La3B2N4 in Immm, #71, neutral missing N atom (V_{N}) by r²SCAN with the RPA's correction => RPA-corrected nitrogen vacancy formation energy 3.07 eV
Sc3N2 in R-3m, #166, neutral missing N atom (V_{N}) by r²SCAN with the RPA's correction => RPA-corrected nitrogen vacancy formation energy 4.63 eV
TaMoN in P4/nmm, neutral N vacancy by r²SCAN with the RPA's correction => RPA-corrected nitrogen vacancy formation energy 3.20 eV
TaNaN2 in R-3m, #166, neutral missing N atom (V_{N}) by r²SCAN with the RPA's correction => RPA-corrected nitrogen vacancy formation energy 3.10 eV
Ti2SiN in P63/mmc, neutral N vacancy by r²SCAN with the RPA's correction => RPA-corrected nitrogen vacancy formation energy 3.84 eV
orthorhombic ZnSnN2 in Pna21, neutral N vacancy by r²SCAN with the RPA's correction => RPA-corrected nitrogen vacancy formation energy 1.01 eV
ZnBa3ON2 in P4/mmm, #123, neutral missing N atom (V_{N}) by r²SCAN with the RPA's correction => RPA-corrected nitrogen vacancy formation energy 1.17 eV
CdZr3N in Pm-3m, #221, neutral missing N atom (V_{N}) by r²SCAN with the RPA's correction => RPA-corrected nitrogen vacancy formation energy 4.34 eV
Mg2SrN2 in P-3m1, #164, neutral missing N atom (V_{N}) by r²SCAN with the RPA's correction => RPA-corrected nitrogen vacancy formation energy 4.26 eV
Sc5YN6 in C2/m, #12, neutral missing N atom (V_{N}) by r²SCAN with the RPA's correction => RPA-corrected nitrogen vacancy formation energy 3.01 eV
Sc2ZrN3 in P-3m1, neutral N vacancy by r²SCAN with the RPA's correction => RPA-corrected nitrogen vacancy formation energy 4.11 eV
TiHfN2 in P4/mmm, #123, neutral missing N atom (V_{N}) by r²SCAN with the RPA's correction => RPA-corrected nitrogen vacancy formation energy 3.10 eV